{"formula": "HfO2:Sr (Pca2₁, 3.12% cation-site substitution, 1.56% of O sites vacant for charge balance)", "case": "(111) growth plane, 0% biaxial strain, disorder represented by a single quasi-random Hf31SrO63 supercell", "xc": "r2SCAN+rVV10", "mean Bader net atomic charge on strontium [e]": 1.59, "mean Bader net atomic charge on hafnium [e]": 2.73, "mean Bader net atomic charge on oxygen [e]": -1.37}